First-principles data

1. Ba1 Co1 O1 S1 (Cmcm, orthorhombic): DFT-r2SCAN constant-volume specific heat (Cv, 298 K) 0.368 J g⁻¹ K⁻¹
2. Al2 Ca1 Mg2 N4 (Cm, monoclinic): DFT-r2SCAN maximum polar-mode LO frequency ω_LO 836 cm^-1